When hexagonal Y$_{2}$O$_{3}$ (space group P$\bar{3}$m1) (-3.6% uniaxial deformation along [1$\bar{1}$00]) is calculated with HSE06, the average electron effective mass is 0.77 mₑ.

We ran r2SCAN on delafossite CuInO2 (space group R-3m) and found that its average electron effective mass is 0.51 mₑ.

We ran r2SCAN on Ag$_{2}$HgSiOTe$_{3}$ (space group Cm) and found that its reciprocal of the direction-averaged inverse hole effective mass is 0.385 mₑ.

When trigonal BaSi2 (space group P-3m1) (+0.75% biaxial strain in the (11-20) plane) is calculated with MS1, the density of states within about 0.2 eV of the Fermi energy is 0.207 states/eV per atom, the Fermi-surface average of v$_{F}$ is 5.537 10⁵ m/s, the strain-induced change in total energy is 0.890 meV atom⁻¹ and the direction-averaged in-plane stress σ$_{ip}$ (positive for tension) is 0.866 GPa.

When Fe$_{2}$PtCo$_{3}$Ir$_{2}$ (space group Pmmm) (same cell size and shape as Fe$_{2}$PtPd$_{3}$Ir$_{2}$) is calculated with PBEsol, the mean nearest-neighbor separation is 2.663 Å and the average of the 12 shortest interatomic distances from the Co site is 2.688 Å.

When cubic AlN (space group F$\bar{4}$3m) (under +1.5% shear between [110] and [001]) is calculated with HSE06+BSE, the refractive index n at 589 nm with electron-hole interaction is 2.271. When unstrained AlN (wurtzite, P63mc) is measured, the refractive index is 2.1 (at 555 nm, 300 K).

We ran LDA on PtSeO$_{4}$ (space group Cmcm) (at p = 5 GPa) and found that its reciprocal of the direction-averaged inverse hole effective mass is 1.694 mₑ.

We ran rVV10 on HfReS$_{2}$Se$_{2}$ (space group P$\bar{3}$m1) and found that its density of states within about 0.2 eV of the Fermi energy is 0.660 states/eV per atom, its spin polarization P close to the Fermi level is 67.19 %, its Hill-averaged shear modulus G$_{H}$ is 18.39 GPa, its Young's modulus E in the Hill approximation is 47.66 GPa, its elastic constant C$_{11}$ is 85.77 GPa and its elastic constant C$_{12}$ is 43.71 GPa.

We ran r2SCAN on MgCdHg$_{2}$S$_{4}$ (space group Pmm2) and found that its volume per atom is 25 Å³ per atom.

When Mg$_{2}$ZnBN$_{3}$ (space group P6$_{3}$/mmc) (-2.25% biaxial strain in (0001), no Poisson relaxation) is calculated with PBEsol, the computed E$_{gap}$ is 0.9 eV.

We ran r2SCAN on Ru$_{2}$Ta$_{2}$C$_{3}$ (space group C2/m) and found that its ΔH$_{f}$ is -0.2 eV atom⁻¹.

We ran r2SCAN on Pb3SnS4 (space group Cmmm) (on the lattice of Pb3SnSe4) and found that its mean nearest-neighbor separation is 3.057 Å and its average of the 6 shortest interatomic distances from the S site is 3.071 Å.